First-principles data

aqueous [Y(C6H5O2)(H2O)6]²⁺, dodecahedral, singlet, ligand bound by 1 phenolic O and 1 phenolic OH, protonated at coordinated phenolic O; ligand, in any protonation state: catecholate / ωB97M-V/SMD//B3LYP-D4 with no outer waters / Y–O (ligand phenolic) Wiberg bond order: 0.54 / Wiberg bond order from Y to the ligand's phenolic OH: 0.27 / lowest Wiberg index between yttrium and an aqua ligand: 0.29 / maximum Y–OH₂ Wiberg bond index: 0.31